Computed values

silver zinc gallium selenide AgZnGaSe₃ in Cm, #8
functional: AMSET without the carriers' screening of phonons (r²SCAN's bands fitted to HSE06's, with spin-orbit coupling)
polar optical phonon (POP) fraction of intrinsic electron scattering at 600 K: 95 %
best-to-worst-axis S²σ ratio at 600 K from AMSET, at the electron concentration that maximizes the best-axis S²σ: 1.4
AMSET power factor at 600 K and optimal electron doping along the most favourable axis: 6.2 μW/(cm K²)
electron conductivity σn at 600 K (10¹⁹ electrons/cm³, AMSET): 232 S/cm
μn from AMSET at 600 K and 10¹⁹ electrons/cm³: 145 cm²/Vs